First-principles data

reaction Ru(CH2CHCH2)2(cod)* → Ru(CH2CHCH2)2* + cod* on Ru(0001), cod: 1,5-cyclooctadiene by rev-vdW-DF2 (remark: this method puts whole depositions too far uphill) → reaction energy (each species adsorbed separately) -2.53 eV
reaction MoO2(acac)2* + H* → MoO2(acac)* + Hacac* on Mo(110), Hacac: acetylacetone (enol), acac: acetylacetonate by optB88-vdW//rev-vdW-DF2 (remark: this method puts whole depositions too far uphill) → reaction energy (each species adsorbed separately) 0.03 eV
reaction CCHCHCCCHO* + O* → CCHCHCCCO* + OH* on the Rh(211) surface by r2SCAN+rVV10//rev-vdW-DF2 (remark: not checked against measurements; the slab's lower magnetic state isn't used) → reaction energy (each species adsorbed separately) -0.21 eV
(101) surface of α-cristobalite SiO$_{2}$ at a coverage of 4.9 NH$_{2}$ nm⁻², reaction N-H* + RuO4 → N-RuO3(OH)*, supercell area of 1.63 nm² by r2SCAN+rVV10 (remark: not checked against measurements; the slab has a lower form; the surface is metastable, as it has a lower form) → reaction energy (from the separated reactants to the adsorbed products, with the surface annealed) 0.32 eV
CH$_{3}$CC(O)CCHCHC* → CH$_{2}$CC(O)CCHCHC* + H* on Ir(111) by RPBE//rev-vdW-DF2 (remark: not checked against measurements) → reaction energy (each species adsorbed separately) -0.29 eV
bond-breaking step that turns adsorbed NH$_{3}$ into adsorbed NH$_{2}$ plus hydrogen adatom on N/Ti-terminated TiN(100) by r2SCAN+rVV10//rev-vdW-DF2 (remark: not checked against measurements) → reaction energy (each species adsorbed separately) 0.55 eV
reaction CH$_{3}$CH(CH$_{3}$)N* + O* → CH$_{3}$C(CH$_{3}$)N* + OH* on the Cu(111) surface by rev-vdW-DF2 (remark: not checked against measurements) → reaction energy (each species adsorbed separately) -0.59 eV
Si(100)-(2×1) passivated with one H per dimer atom (two per dimer), etch step (*Ge)2(*SiH)SiH + H(g) → (*Ge)2SiH2 + *SiH• (H• breaking the Si-Si dimer bond; Ge in place of two of the site's Si neighbours), cell area 1.18 nm² by HSE06-D3(BJ)//r2SCAN+rVV10 (remark: not checked against measurements) → reaction energy (from the separated reactants to the product) -1.25 eV
amorphous HfO$_{2}$ film surface with an areal OH density of 6.7/nm², reaction [C2H5S]* + Hf(NMe2)4 → NMe2* + [C2H5S]Hf(NMe2)3 (Hf(NMe2)4 = tetrakis(dimethylamido)hafnium) at a full inhibitor layer of ethanethiol (bound by EtSH + OH* → C2H5S* + H2O; 3.3 per nm²), supercell area of 1.19 nm² by ωB97M-V//r2SCAN+rVV10 (remark: not checked against measurements; one patch of a glass that a learned potential made) → reaction energy (from the separated reactants to the separated products) 0.21 eV
dissociation of adsorbed Al(N(CH$_{3}$)$_{2}$)Cl into adsorbed Al(N(CH$_{3}$)$_{2}$) and adsorbed Cl on the Al-terminated RuAl(100) surface by r2SCAN+rVV10//rev-vdW-DF2 (remark: this method puts whole depositions too far uphill) → reaction energy (each species adsorbed separately) 0.50 eV
surface reaction NH$_{3}$* + F* → NH$_{2}$* + HF* on the Al-terminated Al$_{3}$Ta(110) surface by RPBE//rev-vdW-DF2 (remark: not checked against measurements) → reaction energy (each species adsorbed separately) 0.97 eV
elementary step COOH* + * → CO* + OH* on Si-terminated TiSi$_{2}$(111) in the C54 phase by r2SCAN+rVV10//rev-vdW-DF2 (remark: not checked against measurements) → reaction energy (each species adsorbed separately) -1.23 eV
β-Si$_{3}$N$_{4}$(0001) with 6.0 OH/nm² and 6.0 NH/nm², reaction N-H* + Ru(dmpd)2 → N-Ru(dmpd)* + Hdmpd (Ru(dmpd)2 = bis(2,4-dimethylpentadienyl)ruthenium), supercell area of 1.50 nm² by optB88-vdW//r2SCAN+rVV10 (remark: not checked against measurements; the slab has a lower form) → reaction energy (from the separated reactants to the adsorbed products) 0.02 eV, reaction energy (from the separated reactants to the separated products) 0.81 eV, desorption energy of the gaseous product 0.79 eV